DFT results

With BEEF-vdW, we obtain for a (101) thin film of AuMgBa (about 12 Å thick (on the ordered crystal's own axes), with Cu for the outermost Au) a density of states within about 0.2 eV of the Fermi energy of 0.762 states/eV per atom.
With SOGGA, we obtain for the CuPt2Mo(110) surface (space group No. 123) (5.8 Å film) a density of states within about 0.2 eV of the Fermi energy of 0.699 states/eV per atom.
With HSE06, we obtain for the TaTi(100) surface (space group No. 129) (8.2 Å film) a density of states within about 0.2 eV of the Fermi energy of 0.932 states/eV per atom.
Calculations on the Pd5NbMg4(110) surface (space group No. 123) (8.3 Å film) with r²SCAN+rVV10 yield a density of states within about 0.2 eV of the Fermi energy of 0.514 states/eV per atom.
Calculations on the Ni2RhNb(001) surface (space group No. 59) (13.8 Å film) with r²SCAN yield a density of states within about 0.2 eV of the Fermi energy of 0.642 states/eV per atom.
With HSE06, we obtain for the TaSc8(001) surface (space group No. 139) (4.5 Å film) a density of states within about 0.2 eV of the Fermi energy of 1.035 states/eV per atom.
Calculations on the Bi2CuY(100) surface (space group No. 129) (9.0 Å film) with BLYP yield a density of states within about 0.2 eV of the Fermi energy of 0.452 states/eV per atom.
Calculations on the Zn4Ba3Ge2(110) surface (space group No. 12) (16.5 Å film) with r²SCAN yield a density of states within about 0.2 eV of the Fermi energy of 0.580 states/eV per atom.
Calculations on the Zr2Hf6N(111) surface (space group No. 225) (10.3 Å film) with HSE06 yield a density of states within about 0.2 eV of the Fermi energy of 0.938 states/eV per atom.
Calculations on the Pt2PuSi2(100) surface (space group No. 129) (6.3 Å film) with PBEsol (remark: not the ground state) yield a density of states within about 0.2 eV of the Fermi energy of 2.229 states/eV per atom, a spin polarization P close to the Fermi level of 73.82 % and a maximum atom-resolved spin moment of 5.172 μB.
With LDA, we obtain for the Mo2Sb3(100) surface (space group No. 12) (17.8 Å film) a density of states within about 0.2 eV of the Fermi energy of 0.501 states/eV per atom.
With r²SCAN+D3(BJ), we obtain for a two-dimensional (2D) nanosheet of V3WSe8 (space group No. 8) (1 layer) a density of states within about 0.2 eV of the Fermi energy of 0.232 states/eV per atom, a spin polarization P close to the Fermi level of 0.71 % and a maximum atom-resolved spin moment of 1.210 μB.
Calculations on a (11-20) film of HfTiNi2 (about 8 Å thick (on the ordered crystal's own axes), with Co for the outermost Ni) with PBEsol yield a density of states within about 0.2 eV of the Fermi energy of 0.866 states/eV per atom.
With r²SCAN, we obtain for the PdCo3(0001) surface (space group No. 194) (8.2 Å film) a density of states within about 0.2 eV of the Fermi energy of 0.696 states/eV per atom and a maximum atom-resolved spin moment of 2.073 μB.
Calculations on the MoV(111) surface (space group No. 227) (10.5 Å film) with PBEsol yield a density of states within about 0.2 eV of the Fermi energy of 0.974 states/eV per atom.
With HSEsol, we obtain for the AgPtLa2Mg4(110) surface (space group No. 38) (9.7 Å film) a density of states within about 0.2 eV of the Fermi energy of 0.593 states/eV per atom.